When the reaction C4H10N* → C4H9* + HN* at a full inhibitor layer of butylamine (bound by BuNH2 → C4H10N* + ½ H2; 6.1 per nm²) on bare Cu(111) (1.48 nm² cell) is calculated with transition-state theory on optB88-vdW//r2SCAN+rVV10 (remark: r2SCAN+rVV10 missed its lab check on layers' densities and losses; with estimated vibrations), the log10 of the forward rate constant in s⁻¹ at 250 °C is -5.9.
We ran transition-state theory on rev-vdW-DF2//r2SCAN+rVV10 on the reaction C3H7Cl2Si* + H* → C3H8 + Cl2Si* at a full inhibitor layer of trichloro(propyl)silane (bound by Si(nPr)Cl3 + H* → SiC3H7Cl2* + HCl; 2.5 per nm²) on amorphous HfO2 film surface with an areal OH density of 6.7/nm² (1.19 nm² cell) (remark: r2SCAN+rVV10 missed its lab check on layers' densities and losses; a lower path may exist; one patch of a glass that a learned potential made; with estimated vibrations) and found that its log10 of the forward rate constant in s⁻¹ at 250 °C is -8.9.
When the reaction C4H11O2Si* + H* → C4H10 + H2O2Si* at a full inhibitor layer of butyltrihydroxysilane (bound by Si(nBu)(OH)3 + H* → SiC4H11O2* + H2O; 2.8 per nm²) on amorphous SiO2 with 4.1 OH per nm² (1.45 nm² cell) is calculated with transition-state theory on ωB97M-V//r2SCAN+rVV10 (remark: r2SCAN+rVV10 missed its lab check on layers' densities and losses; a higher saddle may lie on the way; one patch of a glass that a learned potential made; the slab has a lower form; with estimated vibrations), the log10 of the forward rate constant in s⁻¹ at 250 °C is -11.4.
We ran transition-state theory on rev-vdW-DF2//r2SCAN+rVV10 on the reaction C2H5S2* + H* → ethanedithiol at a full inhibitor layer of 1,2-ethanedithiol (bound by ethanedithiol + NH2* → C2H5S2* + NH3; 3.4 per nm²) on amorphous Si3N4 with 4.3 NH2 and 4.3 NH per nm² (1.16 nm² cell) (remark: r2SCAN+rVV10 missed its lab check on layers' densities and losses; a lower path may exist; its edge-sharing tetrahedra may be unusually reactive; one patch of a glass that a learned potential made; the products lie above the transition state; the reference surface relaxed to a lower form; the slab has a lower form; with estimated vibrations) and found that its log10 of the forward rate constant in s⁻¹ at 250 °C is -8.3.
When the reaction C4H10N* → C4H9* + HN* at a full inhibitor layer of butylamine (bound by BuNH2 → C4H10N* + ½ H2; 6.1 per nm²) on clean W(110) surface (1.48 nm² cell) is calculated with transition-state theory on optB88-vdW//r2SCAN+rVV10 (remark: r2SCAN+rVV10 missed its lab check on layers' densities and losses; with estimated vibrations), the log10 of the forward rate constant in s⁻¹ at 250 °C is 0.9.